Simulation summary

compound & space group & case & method & result \\
\hline
Rb2AuBi & Cmcm & - & r2SCAN meta-GGA & mass density 6.02 g/cm^3; E$_{coh}$ per atom 2.32 eV/atom \\
Er$_{2}$MgSe$_{4}$ spinel & - & - & r2SCAN+rVV10 & mass density 5.92 g/cm^3; formation energy ΔE$_{cp}$ relative to the most competing phases 4 meV atom⁻¹ \\
Li$_{3}$Ni$_{3}$SnGe & No. 160 & - & r2SCAN meta-GGA & mass density 6.44 g/cm^3; formation energy ΔE$_{cp}$ relative to the most competing phases 25 meV atom⁻¹; E$_{coh}$ per atom 3.54 eV/atom; electronic DOS g(E$_{F}$) 0.38 per eV per atom \\
Gd$_{3}$Co$_{4}$Zn$_{2}$Si$_{6}$ & No. 139 & - & r2SCAN meta-GGA & mass density 7.16 g/cm^3; formation energy ΔE$_{cp}$ relative to the most competing phases 14 meV atom⁻¹; E$_{coh}$ per atom 4.76 eV/atom; electronic DOS g(E$_{F}$) 0.37 per eV per atom \\
NaMoO3 & P-1 & - & r2SCAN+U & mass density 4.88 g/cm^3; formation energy ΔE$_{cp}$ relative to the most competing phases 59 meV atom⁻¹; electronic DOS g(E$_{F}$) 0.10 per eV per atom \\
ScTiCr2B6 & Amm2 & no spin & r2SCAN meta-GGA & mass density 4.95 g/cm^3; E$_{coh}$ per atom 5.97 eV/atom; electronic DOS g(E$_{F}$) 0.34 per eV per atom \\
CsLaYbTe3 & Cmcm & - & DFT (PBE) & mass density 5.09 g/cm^3; formation energy ΔE$_{cp}$ relative to the most competing phases 130 meV atom⁻¹; E$_{coh}$ per atom 3.70 eV/atom \\
KHPO$_{3}$F & No. 4 & - & r2SCAN+rVV10 & mass density 2.45 g/cm^3; formation energy ΔE$_{cp}$ relative to the most competing phases 15 meV atom⁻¹; E$_{coh}$ per atom 4.62 eV/atom \\